r²SCAN+rVV10 predicts that intermetallic CoIrGa2 (Fm-3m) (no spin) has a formation energy of -0.31 eV per atom.

r²SCAN+rVV10 predicts that MgAl2SnN4 (Pc) has a density of 4.40 g/cm³, an energy above competing phases of 8 meV/atom and a cohesive energy of 5.11 eV/atom.

r²SCAN gives LiCu5Pt6O12 (P2/m) a density of 9.95 g/cm³, an energy above competing phases of 22 meV/atom and a states at Fermi level of 0.20 per eV per atom.

PBEsol predicts that Sc5Te6Se2 (C2/m) has a formation energy of -1.25 eV per atom.

HSE06 predicts that Yb4SiTe2 (I-42d) has a calculated least direct gap of 1.26 eV and a calculated band gap with spin-orbit coupling of 1.00 eV.

HSE06 predicts that the neodymium aluminum titanium oxide Nd5Al3Ti3O18 (C2/m) (remark: 4f levels left out) has a calculated band gap of 4.95 eV.

r²SCAN+rVV10 predicts that SiP2O7NH3 (P3) has a density of 2.73 g/cm³, an energy above competing phases of -4 meV/atom and a cohesive energy of 5.08 eV/atom.

r²SCAN gives the strontium holmium iridium germanide Sr2Ho3Ir4Ge10 (P4/mbm) (face: (0 0 1)) a mean surface energy of the equilibrium shape of 1.26 J/m², a share of the equilibrium shape on its main form of face of 38 %, a flatness of the equilibrium shape of 1.04, an elongation of the equilibrium shape of 1, a sphericity of the equilibrium shape of 0.97 and a formation energy of a 5 nm particle of -0.581 eV per atom.

r²SCAN predicts that the zirconium arsenide Zr12As13 (P-3m1) has a density of 6.56 g/cm³, an energy above competing phases of 37 meV/atom, a cohesive energy of 5.47 eV/atom and a states at Fermi level of 0.33 per eV per atom.

PBEsol gives KZr2O2N (P-3m1) a volume of 13.2 Å³ per atom.

r²SCAN gives a neutral N vacancy in Hf4TiN5 (R-3m) a change of the net moment by a vacancy of 0.00 μB.

r²SCAN gives the copper cadmium manganese sulfide CuCd2MnS4 (I-42m) a shear modulus of 12 GPa and a Young's modulus of 33 GPa.